Simulation summary

We ran RPBE//r2SCAN+rVV10 on the etch step (*O)3SiF + H(g) → (*O)2SiF• + *OH (H• breaking the Si-O back bond, from the O side) on amorphous SiO2 surface with 4.1 OH nm⁻² (at a site where one Si atom starts bonded to F at 1.58, O at 1.60, O at 1.61, O at 1.63 Å, 1.45 nm² cell) (remark: r2SCAN+rVV10 missed its lab check on barriers; one patch of a glass that a learned potential made; one site of one small amorphous model; semilocal DFT tends to lower or remove radicals' barriers; the reference surface relaxed to a lower form; the surface is metastable, as it has a lower form) and found that its activation energy from the adsorbed state is 1.09 eV, its E_TS relative to the separated reactants is 1.26 eV, its activation energy of the reverse reaction is 1.82 eV and its highest overall barrier between any state and a later state on the energy profile is 1.26 eV.
We ran HSE06-D3(BJ)//r2SCAN+rVV10 on the reaction Ge2H6(g) → GeH3* + GeH3* (dissociative adsorption; the two halves go to facing atoms of two dimer rows) at whichever two nearby dimer atoms give the lowest path (bare Si and bare Si) on clean Si(001)-(2×1) under −3.0% biaxial strain (2.22 nm² cell) (remark: r2SCAN+rVV10 missed its lab check on barriers; a state with two lone dangling bonds may have a lower, spin-polarized form) and found that its activation energy from the adsorbed state is 0.62 eV, its TS energy vs. separated reactants is -0.30 eV, its activation energy of the reverse reaction is 1.89 eV and its energetic span δE, max(E_j − E_i) with state j after state i is 0.62 eV.